DFT results

We ran r2SCAN+rVV10 on KPrS2 (R-3m, no. 166) and found that its bulk modulus K is 44 GPa.